cubic BaSn₆Sr (Fm-3m) / PET-MAD-S 1.6 (machine-learned potential) / volume: 29.7 Å^3/atom
orthorhombic CoFeNiPt (Pmmm), under biaxial strain of -2.4% in the (010) plane / PET-OMat-S (machine-learned potential) / strain energy: 11.06 meV atom⁻¹ / mean biaxial stress (tension positive): -6.000 GPa
tetragonal Co₂RhRu (P4/mmm) / PET-OMat-S (machine-learned potential) (remark: without LO-TO splitting) / highest optical phonon frequency at Γ: 212 cm^-1
rhombohedral GeSi₄Sn₂ (R3m), under biaxial strain of +1% in the (0001) plane / GFN1-xTB (tight binding) / volume: 25.0 Å^3/atom
tetragonal O₅TiW (I4mm) / PBE (remark: doubtful) / electron effective mass m*: 0.39 mₑ
rhombohedral Ge₅Si₉ (R3m), -0.75% [0001] uniaxial strain / PBE / electron effective mass m*: 0.27 mₑ
SrAu2 (P6/mmm), -1.5% biaxial strain in the (0001) plane / PBE / lattice parameter a: 4.728 Å / unit-cell parameter c: 4.022 Å / density: 10.27 g/cm³ / average nearest-neighbor distance: 2.950 Å / shortest Au nearest-neighbour distance: 2.729 Å / maximum first-shell Au–neighbour separation r_max: 2.729 Å
zinc-blende GaN (F-43m), +1.5% uniaxial strain along [001] / PBE0@PBE / computed Eg (direct): 3.320 eV [experiment: unstrained GaN (zincblende, F-43m): band gap = 3.3 eV (0 K, direct)]
ZrNbO4 (P4/mmm) / PBEsol (remark: doubtful: it includes the strain energy of another functional's geometry) / formation energy per atom: -2.93 eV/atom
orthorhombic Ca₂O₆SnTi (Pmm2) / rigid-ion Morse (force field) (remark: doubtful) / lowest optical-branch frequency at the BZ center (negative for an imaginary mode): 72.09 cm^-1
trigonal ReS₃SeTa (P3m1) / r2SCAN+rVV10 / density of electronic states g(E) within roughly 0.2 eV on either side of the Fermi level: 0.676 states/eV per atom
tetragonal Bi₃Mn₂Sr₂Zn (I4mm) / PBE / total density of states (TDOS) at EF: 0.647 states/eV per atom / degree of spin polarisation around EF: -18.72 % / highest spin magnetic moment among all atomic sites: 3.460 μB
tetragonal AgAuMg₂ (P4/mmm) / PBEsol / volume: 17.4 Å^3/atom
LaPdFeGe2 (F222), -0.8% biaxial strain in the (001) plane / r2SCAN / computed band-gap energy: 0.00 eV
trigonal AlB₃N₃P (P3m1) / PBE+D3(BJ) / density of electronic states g(E) within roughly 0.2 eV on either side of the Fermi level: 0.094 states/eV per atom
monoclinic MgO₆Sn₅ (Cm), under 9 GPa / r2SCAN+D3(BJ) / volume: 14.6 Å^3/atom